Simulation summary

the gas-phase dissociative ionization e⁻ + AlMe2(NSi2H6) → AlMe(NSi2H6) + CH3⁺ + 2 e⁻
functional: PBE0-D3(BJ)//ωB97X-D3(BJ)
remark: not checked against measurements
thermochemical threshold energy at 0 K: 13.41 eV

the gas-phase dissociative electron attachment e⁻ + GaBr3(NCMe) → GaBr2(NCMe) + Br⁻, NCMe: acetonitrile
functional: ωB97M-V//ωB97X-D3(BJ)
remark: not checked against measurements
thermochemical threshold energy at 0 K: 0.45 eV

gas-phase ion-pair process e⁻ + PH(OH) → PH⁺ + OH⁻ + e⁻
functional: ωB97M-V//ωB97X-D3(BJ)
remark: not checked against measurements
thermochemical threshold energy at 0 K: 12.12 eV

dissociative attachment process e + HfClBr → Br + HfCl⁻ in the gas phase
functional: PBE0-D3(BJ)//ωB97X-D3(BJ)
remark: not checked against measurements
thermochemical threshold energy at 0 K: 4.08 eV